Computed values

Within mBEEF, ZnAgCsTe₂ (I4̄m2) is found to have a directional harmonic mean hole mass ⟨1/m_h*⟩⁻¹ of 0.494 m_e.

Within HSE06+D3(BJ), Sb2SSeTe (P21/m) (remark: doubtful: the gap is so narrow that the bands may be inverted) is found to have a directional harmonic mean hole mass ⟨1/m_h*⟩⁻¹ of 0.116 m_e.

Pb₅S₃Te₂ (I4̄m2) was studied in r²SCAN, where its directional harmonic mean hole mass ⟨1/m_h*⟩⁻¹ equals 0.342 m_e.

Within r²SCAN, GaKGe (P6₃/mmc) is found to have a directional harmonic mean hole mass ⟨1/m_h*⟩⁻¹ of 0.072 m_e.